{"formula": "Sn2Pt5Pd", "sg": "I4/mmm, tetragonal", "xc": "SevenNet-0 (machine-learned potential)", "shear sound speed (polycrystalline) [km s⁻¹]": 1.314, "Debye temperature (elastic) [K]": 173.7}
{"formula": "RbY2InS4", "sg": "P-6m2", "case": "+2% biaxial strain in the (11-20) plane", "xc": "DFT-HSE06", "calculated direct band gap [eV]": 3.055}
{"formula": "AlGaNSb", "sg": "R3m, rhombohedral", "xc": "MN15-L", "density of states N(E) averaged over approximately E_F ± 0.2 eV [states/eV per atom]": 0.196}
{"formula": "SrN3F", "sg": "P21/m, monoclinic", "xc": "BEEF-vdW", "calculated electronic band gap [eV]": 4.5}
{"formula": "Zr2TaTe6", "sg": "P-3m1, trigonal", "xc": "rVV10", "formation energy per atom [eV atom⁻¹]": -0.6}
{"formula": "Bi2Ca2Sr", "sg": "P-3m1, trigonal", "xc": "DFT-r2SCAN", "volume per atom [Å³/atom]": 38}
{"formula": "BaCoNiSb2", "sg": "I-4m2", "xc": "DFT-r2SCAN", "density of states N(E) averaged over approximately E_F ± 0.2 eV [states/eV per atom]": 0.562, "spin polarisation near the Fermi level [%]": -8.69, "largest local spin magnetic moment μ_spin [μB]": 1.596}
{"formula": "Ru2LaGeSi", "sg": "I4mm, tetragonal", "xc": "DFT-r2SCAN", "density of states N(E) averaged over approximately E_F ± 0.2 eV [states/eV per atom]": 0.400, "ħω_p (directional average) [eV]": 4.096, "intraband plasma frequency ω_p (E ∥ ab) [eV]": 3.305, "Drude plasma energy ħω_p along the c axis [eV]": 5.337, "bulk resistivity × MFP, directional mean [10⁻¹⁶ Ω m²]": 17.04, "resistivity–mean free path product in the basal plane [10⁻¹⁶ Ω m²]": 25.27}
{"formula": "CuBC4N4 (copper(I) tetracyanoborate)", "sg": "P-43m, cubic", "case": "uniaxial [001] strain of -1.5%", "xc": "DFT-r2SCAN", "remark": "without LO-TO splitting", "highest-frequency Γ mode without LO–TO splitting [1/cm]": 2315}
{"formula": "CuAgTi", "sg": "I4mm, tetragonal", "xc": "SevenNet-l3i5 (machine-learned potential)", "lowest zone-centre optic mode frequency (negative when imaginary) [1/cm]": 154.1}
{"formula": "RuMoW2", "sg": "Fm-3m, cubic", "case": "constrained to the Nb2MoRu lattice", "xc": "DFT-HSE06", "density of states N(E) averaged over approximately E_F ± 0.2 eV [states/eV per atom]": 0.851, "⟨v_F⟩ [10⁵ m/s]": 4.594}
{"formula": "Al3Hg3S3IBr2", "sg": "P31m, trigonal", "xc": "SOGGA", "hole effective mass m_h* harmonically averaged over directions [m_0]": 0.158, "G_H [GPa]": 7.33, "Young's modulus E in the Hill approximation [GPa]": 19.17, "max. Γ phonon freq. (computed cell) [1/cm]": 489.3, "Hill-averaged Poisson ratio": 0.308}
{"formula": "Bi2GeO5", "sg": "Cmc21, orthorhombic", "case": "+1.5% biaxial strain parallel to (100)", "xc": "DFT-HSE06", "calculated electronic band gap [eV]": 3.7, "expt.": "Bi2GeO5 (orthorhombic, Cmc21): optical gap 3.35 eV (powder, nanostructure, from absorption edge near 370 nm, nanosheet microflowers, UV-vis diffuse reflectance)"}
{"formula": "rhombohedral Sb", "sg": "R-3m", "xc": "r2SCAN+SOC", "density of states N(E) averaged over approximately E_F ± 0.2 eV [states/eV per atom]": 0.053}
{"formula": "HfAuCu4", "sg": "F-43m", "case": "at 4 GPa", "xc": "DFT-r2SCAN", "remark": "without LO-TO splitting", "highest-frequency Γ mode without LO–TO splitting [1/cm]": 354}
{"formula": "CuNaRb3I5", "sg": "Imm2, orthorhombic", "xc": "DFT-PBEsol", "volume per atom [Å³/atom]": 38}